Simulation summary

Crystal & Space group & System & Method & Remark & Result \\
\hline
ordered Sc0.8In0.2N & R-3m & -0.5% uniaxial strain along [11-20] & LDA & doubtful: the gap is so narrow that the bands may be inverted & effective mass of electrons 0.35 m_e \\
Zr2WVO8 & Cmmm & -1.5% biaxial strain in the (001) plane & MACE-MPA-0 (machine-learned potential) & - & mean in-plane normal stress in the tension-positive convention -3.659 GPa \\
W3Ta4ZrC8 & R3m & - & PBEsol & - & theoretical Eg 0.00 eV \\
CoNiSeTe & - & isolated sheet & PBE & - & spin polarisation of the electronic states near the Fermi level 33.72 %; largest on-site spin moment 1.273 μB \\